First-principles data

RPBE on r2SCAN geometries gives an additional rhodium atom in the amorphous TiSi matrix (largest-void insertion with ionic relaxation, mean of the per-site values) (remark: the same calculation in r2SCAN missed its lab check; a learned potential made the glass; other atoms move most in some hops; single hops understate the barrier to diffusion) a migration barrier of the lowest-energy single hop, relative to its starting site of 1.52 eV and a solution energy at the transition state of the lowest-barrier hop (bulk Rh reference) of 0.18 eV.
RPBE on r2SCAN geometries gives an additional zirconium atom in the amorphous TaN matrix (largest-void insertion with ionic relaxation, mean of the per-site values) (remark: the same calculation in r2SCAN missed its lab check; a learned potential made the glass; single hops understate the barrier to diffusion) a migration barrier of the lowest-energy single hop, relative to its starting site of 2.31 eV and a solution energy at the transition state of the lowest-barrier hop (bulk Zr reference) of 1.49 eV.
RPBE on r2SCAN geometries predicts that an additional phosphorus atom in the amorphous Ti₄₂C₁₇N₄₁ matrix (largest-void insertion with ionic relaxation, mean of the per-site values) (remark: the same calculation in r2SCAN missed its lab check; a learned potential made the glass; some hops end in hardly any well; single hops understate the barrier to diffusion) has a migration barrier of the lowest-energy single hop, relative to its starting site of 1.20 eV and a solution energy at the transition state of the lowest-barrier hop (bulk P reference) of 1.93 eV.
r²SCAN predicts that an additional phosphorus atom in the amorphous TaN matrix (largest-void insertion with ionic relaxation, mean of the per-site values) (remark: this method missed its lab check; a learned potential made the glass; the glass settled further at some sites; single hops understate the barrier to diffusion) has a migration barrier of the lowest-energy single hop, relative to its starting site of 1.72 eV and a solution energy at the transition state of the lowest-barrier hop (bulk P reference) of 1.93 eV.
PBEsol on r2SCAN geometries predicts that an additional zirconium atom in the amorphous TiN matrix (largest-void insertion with ionic relaxation, mean of the per-site values) (remark: the same calculation in r2SCAN missed its lab check; a learned potential made the glass; the glass settled further at some sites; single hops understate the barrier to diffusion) has a migration barrier of the lowest-energy single hop, relative to its starting site of 2.42 eV and a solution energy at the transition state of the lowest-barrier hop (bulk Zr reference) of 0.66 eV.
PBEsol on r2SCAN geometries predicts that an additional silver atom in the amorphous TaB₂ matrix (largest-void insertion with ionic relaxation, mean of the per-site values) (remark: the same calculation in r2SCAN missed its lab check; a learned potential made the glass; other atoms move most in some hops; single hops understate the barrier to diffusion) has a migration barrier of the lowest-energy single hop, relative to its starting site of 2.22 eV and a solution energy at the transition state of the lowest-barrier hop (bulk Ag reference) of 4.72 eV.
RPBE on r2SCAN geometries gives an additional copper atom in the amorphous NbN matrix (largest-void insertion with ionic relaxation, mean of the per-site values) (remark: the same calculation in r2SCAN missed its lab check; a learned potential made the glass; the glass settled further at some sites; single hops understate the barrier to diffusion) a migration barrier of the lowest-energy single hop, relative to its starting site of 2.08 eV and a solution energy at the transition state of the lowest-barrier hop (bulk Cu reference) of 2.82 eV.
r²SCAN predicts that an extra Ti atom in amorphous TiN (relaxed from the largest voids, mean over sites) (remark: this method missed its lab check; a learned potential made the glass; single hops understate the barrier to diffusion) has a migration barrier of the lowest-energy single hop, relative to its starting site of 1.92 eV and a solution energy at the transition state of the lowest-barrier hop (bulk Ti reference) of 0.97 eV.
r²SCAN gives an additional tungsten atom in the amorphous WSi₂ matrix (largest-void insertion with ionic relaxation, mean of the per-site values) (remark: this method missed its lab check; a learned potential made the glass; the glass settled further at some sites; single hops understate the barrier to diffusion) a migration barrier of the lowest-energy single hop, relative to its starting site of 1.26 eV and a solution energy at the transition state of the lowest-barrier hop (bulk W reference) of 1.45 eV.
r²SCAN gives an additional sodium atom in the amorphous TaN matrix (largest-void insertion with ionic relaxation, mean of the per-site values) (remark: this method missed its lab check; a learned potential made the glass; single hops understate the barrier to diffusion) a migration barrier of the lowest-energy single hop, relative to its starting site of 2.07 eV and a solution energy at the transition state of the lowest-barrier hop (bulk Na reference) of 2.69 eV.
r²SCAN predicts that an extra W atom in amorphous Ru50Zr50 (relaxed from the largest voids, mean over sites) (remark: this method missed its lab check; a learned potential made the glass; other atoms move most in some hops; single hops understate the barrier to diffusion) has a migration barrier of the lowest-energy single hop, relative to its starting site of 0.94 eV.
PBEsol on r2SCAN geometries predicts that an additional tungsten atom in the amorphous Ta₄N matrix (largest-void insertion with ionic relaxation, mean of the per-site values) (remark: the same calculation in r2SCAN missed its lab check; a learned potential made the glass; single hops understate the barrier to diffusion) has a migration barrier of the lowest-energy single hop, relative to its starting site of 2.22 eV and a solution energy at the transition state of the lowest-barrier hop (bulk W reference) of 2.90 eV.
RPBE on r2SCAN geometries gives an additional antimony atom in the amorphous Ti₄₂C₁₇N₄₁ matrix (largest-void insertion with ionic relaxation, mean of the per-site values) (remark: the same calculation in r2SCAN missed its lab check; a learned potential made the glass; some hops end in hardly any well; single hops understate the barrier to diffusion) a migration barrier of the lowest-energy single hop, relative to its starting site of 1.61 eV and a solution energy at the transition state of the lowest-barrier hop (bulk Sb reference) of 3.44 eV.
r²SCAN gives an additional ruthenium atom in the amorphous Ru₅₀Ta₅₀ matrix (largest-void insertion with ionic relaxation, mean of the per-site values) (remark: this method missed its lab check; a learned potential made the glass; single hops understate the barrier to diffusion) a migration barrier of the lowest-energy single hop, relative to its starting site of 1.11 eV.
r²SCAN gives an extra Ag atom in amorphous Ru80P20 (relaxed from the largest voids, mean over sites) (remark: this method missed its lab check; a learned potential made the glass; single hops understate the barrier to diffusion) a migration barrier of the lowest-energy single hop, relative to its starting site of 1.73 eV.
PBEsol on r2SCAN geometries predicts that an additional iridium atom in the amorphous Zr₄₁Si₁₁N₄₈ matrix (largest-void insertion with ionic relaxation, mean of the per-site values) (remark: the same calculation in r2SCAN missed its lab check; a learned potential made the glass; single hops understate the barrier to diffusion) has a migration barrier of the lowest-energy single hop, relative to its starting site of 1.26 eV and a solution energy at the transition state of the lowest-barrier hop (bulk Ir reference) of 1.13 eV.
PBEsol on r2SCAN geometries gives an additional lithium atom in the amorphous Ta₃₆Si₁₄N₅₀ matrix (largest-void insertion with ionic relaxation, mean of the per-site values) (remark: the same calculation in r2SCAN missed its lab check; a learned potential made the glass; the glass settled further at some sites; other atoms move most in some hops; single hops understate the barrier to diffusion) a migration barrier of the lowest-energy single hop, relative to its starting site of 1.49 eV and a solution energy at the transition state of the lowest-barrier hop (bulk Li reference) of 0.25 eV.
r²SCAN gives an additional iridium atom in the amorphous Ta₄N₅ matrix (largest-void insertion with ionic relaxation, mean of the per-site values) (remark: this method missed its lab check; a learned potential made the glass; the glass settled further at some sites; single hops understate the barrier to diffusion) a migration barrier of the lowest-energy single hop, relative to its starting site of 1.42 eV and a solution energy at the transition state of the lowest-barrier hop (bulk Ir reference) of 2.27 eV.
r²SCAN gives an extra Ag atom in amorphous Ti38B25N37 (relaxed from the largest voids, mean over sites) (remark: this method missed its lab check; a learned potential made the glass; single hops understate the barrier to diffusion) a migration barrier of the lowest-energy single hop, relative to its starting site of 1.27 eV and a solution energy at the transition state of the lowest-barrier hop (bulk Ag reference) of 3.23 eV.
r²SCAN predicts that an extra Nb atom in amorphous W2N (relaxed from the largest voids, mean over sites) (remark: this method missed its lab check; a learned potential made the glass; other atoms move most in some hops; the glass settled further at some sites; single hops understate the barrier to diffusion) has a migration barrier of the lowest-energy single hop, relative to its starting site of 1.58 eV and a solution energy at the transition state of the lowest-barrier hop (bulk Nb reference) of 0.99 eV.
r²SCAN gives an extra Ti atom in amorphous Ru37Ta37N26 (relaxed from the largest voids, mean over sites) (remark: this method missed its lab check; a learned potential made the glass; single hops understate the barrier to diffusion) a migration barrier of the lowest-energy single hop, relative to its starting site of 1.72 eV and a solution energy at the transition state of the lowest-barrier hop (bulk Ti reference) of 0.80 eV.
r²SCAN predicts that an extra Ir atom in amorphous Ti37Al27C36 (relaxed from the largest voids, mean over sites) (remark: this method missed its lab check; a learned potential made the glass; single hops understate the barrier to diffusion) has a migration barrier of the lowest-energy single hop, relative to its starting site of 0.86 eV and a solution energy at the transition state of the lowest-barrier hop (bulk Ir reference) of -0.70 eV.
PBEsol on r2SCAN geometries predicts that an extra Al atom in amorphous Mo2C (relaxed from the largest voids, mean over sites) (remark: the same calculation in r2SCAN missed its lab check; a learned potential made the glass; some hops end in hardly any well; other atoms move most in some hops; single hops understate the barrier to diffusion) has a migration barrier of the lowest-energy single hop, relative to its starting site of 1.66 eV and a solution energy at the transition state of the lowest-barrier hop (bulk Al reference) of 2.50 eV.
r²SCAN predicts that an extra Na atom in amorphous TiN (relaxed from the largest voids, mean over sites) (remark: this method missed its lab check; a learned potential made the glass; the glass settled further at some sites; single hops understate the barrier to diffusion) has a migration barrier of the lowest-energy single hop, relative to its starting site of 1.92 eV and a solution energy at the transition state of the lowest-barrier hop (bulk Na reference) of 2.87 eV.
r²SCAN predicts that an additional tungsten atom in the amorphous Pd₇₈Cu₆Si₁₆ matrix (largest-void insertion with ionic relaxation, mean of the per-site values) (remark: this method missed its lab check; a learned potential made the glass; single hops understate the barrier to diffusion) has a migration barrier of the lowest-energy single hop, relative to its starting site of 0.90 eV.
r²SCAN gives an additional aluminum atom in the amorphous TaB₂ matrix (largest-void insertion with ionic relaxation, mean of the per-site values) (remark: this method missed its lab check; a learned potential made the glass; other atoms move most in some hops; the glass settled further at some sites; single hops understate the barrier to diffusion) a migration barrier of the lowest-energy single hop, relative to its starting site of 2.11 eV and a solution energy at the transition state of the lowest-barrier hop (bulk Al reference) of 2.63 eV.
r²SCAN gives an additional iridium atom in the amorphous Ni₅₅W₄₅ matrix (largest-void insertion with ionic relaxation, mean of the per-site values) (remark: this method missed its lab check; a learned potential made the glass; single hops understate the barrier to diffusion) a migration barrier of the lowest-energy single hop, relative to its starting site of 2.25 eV.
r²SCAN predicts that an additional ruthenium atom in the amorphous Cu₅₀Ta₅₀ matrix (largest-void insertion with ionic relaxation, mean of the per-site values) (remark: this method missed its lab check; a learned potential made the glass; other atoms move most in some hops; single hops understate the barrier to diffusion) has a migration barrier of the lowest-energy single hop, relative to its starting site of 1.07 eV.
RPBE on r2SCAN geometries predicts that an additional copper atom in the amorphous Ti₄₂Si₈N₅₀ matrix (largest-void insertion with ionic relaxation, mean of the per-site values) (remark: the same calculation in r2SCAN missed its lab check; a learned potential made the glass; single hops understate the barrier to diffusion) has a migration barrier of the lowest-energy single hop, relative to its starting site of 1.00 eV and a solution energy at the transition state of the lowest-barrier hop (bulk Cu reference) of 1.82 eV.
RPBE on r2SCAN geometries predicts that an additional silver atom in the amorphous WSi₂ matrix (largest-void insertion with ionic relaxation, mean of the per-site values) (remark: the same calculation in r2SCAN missed its lab check; a learned potential made the glass; other atoms move most in some hops; single hops understate the barrier to diffusion) has a migration barrier of the lowest-energy single hop, relative to its starting site of 1.38 eV and a solution energy at the transition state of the lowest-barrier hop (bulk Ag reference) of 2.11 eV.
PBEsol on r2SCAN geometries predicts that an additional ruthenium atom in the amorphous Ta₃₆Si₁₄N₅₀ matrix (largest-void insertion with ionic relaxation, mean of the per-site values) (remark: the same calculation in r2SCAN missed its lab check; a learned potential made the glass; the glass settled further at some sites; single hops understate the barrier to diffusion) has a migration barrier of the lowest-energy single hop, relative to its starting site of 1.29 eV and a solution energy at the transition state of the lowest-barrier hop (bulk Ru reference) of 1.62 eV.
RPBE on r2SCAN geometries predicts that an extra B atom in amorphous TiN (relaxed from the largest voids, mean over sites) (remark: the same calculation in r2SCAN missed its lab check; a learned potential made the glass; some hops don't start from their lowest state; single hops understate the barrier to diffusion) has a migration barrier of the lowest-energy single hop, relative to its starting site of 0.92 eV and a solution energy at the transition state of the lowest-barrier hop (bulk B reference) of 1.41 eV.